When a Ga atom (bonded to 4 O; to 5 O without the defect; 2.79 Å from the defect) at an O vacancy (charge 0; the missing O was bonded to 1 In and 2 Ga; nearest metals In at 1.7 Å, Ga at 1.8 Å, Ga at 2.8 Å, Ga at 3.1 Å and In at 3.3 Å) in indium gallium oxide (amorphous, 1 In per 2 Ga) is calculated with LAK on r2SCAN geometries (remark: such values missed their lab check; a learned potential made the glass; includes a lasting rearrangement of the glass), the nuclear quadrupole coupling constant C_Q of ⁷¹Ga is -32.2 MHz.
When N on O's site with added H near the interface of amorphous Al2O3 on amorphous InGaZn4O7 (6.4 Å into the amorphous InGaZn4O7 from interface 1) is calculated with DFT-HSE06 (remark: one site in one model; a nearby site is lower; a lower state of another sort isn't counted; includes a wider rearrangement of the stack; not checked against measurements), the energy to release H to an interstitial site 6.9 Å into amorphous InGaZn4O7, Fermi level at mid-gap of amorphous InGaZn4O7 is -0.52 eV.
When Zr on Y's site next to a vacancy of O in cubic Y2O3 (space group Ia-3) (in its lowest form at each charge) is calculated with DFT-HSE06 (remark: the supercell may bias an open shell's anisotropy; not checked against measurements), the lowest principal elastic dipole moment at charge 0 (positive sign: defect expands the lattice) is -5.0 eV, the median of the three elastic dipole tensor eigenvalues for the defect with charge 0 (positive when the crystal tends to expand) is -2.7 eV and the elastic dipole tensor, max. principal value (q = 0, > 0 for expansion) is -0.9 eV.
We ran HSE06 on r2SCAN+rVV10 geometries on Mg-doped rocksalt AlN with 6.25% cation substitution and charge-compensating vacancies on 2.08% of the nitrogen sites (fully relaxed, single Al45Mg3N47 SQS) (remark: the same calculation in r2SCAN+rVV10 missed its lab check) and found that its energy relative to the wurtzite-type (B4) structure is 223.7 meV per formula unit.
We ran DFT-HSE06 on the silicon–hafnium complex (SiAl–HfAl) in α-Al2O3 (space group R-3c) (most favourable atomic arrangement for each defect charge) (remark: not checked against measurements) and found that its relaxation volume of the defect with charge 0 is 16.6 Å³, its formation energy sensitivity to equibiaxial tensile strain in the (001) plane for the defect with charge 0, ∂E_form/∂ε is -469 meV/% and its formation energy change per unit tensile strain under [100] uniaxial stress, defect charge 0 is -164 meV/%.
We ran HISS on Cl_i in a-InGaZnO4 (site average) (remark: a learned potential made the glass; not checked against measurements; a lower hop is often missed; one hop doesn't show how mobile it is) and found that its lowest single-jump migration energy of Cl (charge -1) is 1.27 eV.
When an O atom (bonded to 2 In and 1 Ga; 2.71 Å from the defect) at interstitial H (charge +1; as a hydroxyl; nearest metals Ga at 2.3 Å, Ga at 2.6 Å, In at 2.7 Å, Zn at 3.2 Å and In at 3.2 Å) in a-InGaZnO (In:Ga:Zn = 4:1:1) is calculated with LAK on r2SCAN geometries (remark: such values missed their lab check; a learned potential made the glass), the ¹⁷O NMR quadrupolar coupling parameter C_Q is 3.19 MHz.
When a Zn atom (bonded to 4 O; 2.56 Å from the defect) at an O vacancy holding one H (charge -1; as H on metal; the missing O was bonded to 2 In and 2 Zn; nearest metals In at 1.9 Å, Zn at 2.1 Å, Zn at 2.1 Å, In at 2.2 Å and Zn at 3.5 Å) in indium zinc oxide (amorphous, 1 In per 2 Zn) is calculated with DFT-r2SCAN (remark: not checked against measurements; a learned potential made the glass; it may ionize in a larger cell; metals trap two of the electrons, and in HSE06 such forms are almost never as stable as charge +1; without the cell's charged background, about 0.2 eV higher per unit of positive charge; with the core hole its sign may differ), the initial-state contribution to the Zn 1s binding energy shift from the average over Zn atoms in the defect-free film is -0.15 eV and the initial-state Zn 1s core-level shift (CLS) from the same atom's binding energy in the pristine structure is -0.01 eV.